Computed values

MS1 gives the (110) face of orthorhombic ordered Ba0.5Sr0.5Al (Cmcm, orthorhombic) (4.4-Å-thick slab) an average DOS within approximately ±0.2 eV of the Fermi level of 0.711 states/eV per atom.
r2SCAN predicts that the H(i)^{×} defect in hexagonal C3Hf4Sb (P63/mmc, hexagonal) (supercell size: 48 atoms) (remark: doubtful) has an average DOS within approximately ±0.4 eV of the Fermi level of 0.313 states/eV per atom.
PBEsol gives the (010) face of orthorhombic Mo3Si3Ti2 (Ibam, orthorhombic) (9.7-Å-thick slab) a work function φ of 4.61 eV.
PBEsol gives Co4PdAl5 (P4/mmm) an average DOS within approximately ±0.2 eV of the Fermi level of 0.366 states/eV per atom.
HSE06 predicts that SrIr2O6 (P-31m) (remark: doubtful: it includes the strain energy of another functional's geometry) has a heat of formation of -1.20 eV atom⁻¹.
HSE06 gives tetragonal Nb3Ti (P4/mmm, tetragonal) a heat of formation of 0.07 eV atom⁻¹.
PBEsol gives the (10-10) face of trigonal Hf2N4Zr3 (P-3m1, trigonal) (8.3-Å-thick slab) an average DOS within approximately ±0.2 eV of the Fermi level of 0.572 states/eV per atom.
r2SCAN predicts that the Cd(Li)^{×} defect in tetragonal CdLiPSe4 (I-4, tetragonal) (supercell size: 35 atoms) has an average displacement of first-nearest-neighbor atoms away from the defect site of 0.111 angstrom and a max. displacement of host atoms of 0.182 angstrom.
LDA predicts that the Ca(Pd)^{×} defect in monoclinic As4Ca3Pd2 (C2/m, monoclinic) (supercell size: 36 atoms) has an average DOS within approximately ±0.4 eV of the Fermi level of 0.292 states/eV per atom.
HSE06 gives the (110) surface of Rh2Sn (Pnma) (10.0 Å film) a work function φ of 4.31 eV.
HISS+SOC gives the (100) face of orthorhombic AsBiCa2Cd (Cmc21, orthorhombic) (6.7-Å-thick slab) a VBM depth below vacuum of 4.04 eV.
PET-MAD-S 1.6 (machine-learned potential) gives tetragonal Ag2Mg4Sr (P42/mnm, tetragonal) (remark: without LO-TO splitting) a highest-frequency Γ mode without LO–TO splitting of 283 cm^-1.
vdW-DF3-opt1 predicts that the Se(i)^{×} defect in tetragonal AsLa2Se (P4/mmm, tetragonal) (supercell size: 32 atoms, reference: pure elements) has an E_f of 1.16 eV.
GAM predicts that the (110) face of tetragonal Ir4NiY5 (P4/mmm, tetragonal) (9.4-Å-thick slab) has a work function φ of 3.42 eV.
HSE06 gives monoclinic BGaPSb (Cm, monoclinic) an average DOS within approximately ±0.4 eV of the Fermi level of 0.031 states/eV per atom.
HSE06 gives the (10-11) face of trigonal As2Na2Th (P-3m1, trigonal) (13.7-Å-thick slab) a γ_surf of 1.39 J/m2.